| compound | space group | theory | electronic density of states near the Fermi level (within about 0.2 eV) [states/eV per atom] | Fermi-surface average of vF [10⁵ m/s] |
|---|---|---|---|---|
| TiTe₂ | #166 | HSE06+D3(BJ) | 0.287 | 4.828 |